Calculated properties

formula	space group	system	functional	surface energy per unit area [J m⁻²]
rock-salt scandium nitride(0 0 1) surface	-	6.7 Å thick	DFT (PBEsol)	1.4
Ba2HF3(11-20) surface	R3m	4.4 Å thick	PET-MAD-S 1.6 (machine-learned potential)	0.5